harmonic transition-state theory on optB88-vdW//rev-vdW-DF2 predicts that *HCOO → *CO2 + *H over Ru(0001) (remark: the same calculation in rev-vdW-DF2 missed its lab check on barriers) has a log10 k_fwd (s⁻¹) at 200 °C of 5.4, a log10 k_fwd (s⁻¹) at 300 °C of 6.7, a log10 k_fwd (s⁻¹) at 400 °C of 7.6 and a log₁₀(k_−1/s⁻¹), reverse step, per site with θ = 1 for each reacting adsorbate, T = 300 °C of 8.3.